{"formula": "Bi2K3LaSe6", "sg": "C2/m, #12", "xc": "r²SCAN+rVV10", "magnetic moment [μB/atom]": 0.00}
{"formula": "Ag2ZrGa", "sg": "Cmcm", "case": "no spin", "xc": "r²SCAN", "heat of formation [eV per atom]": -0.25}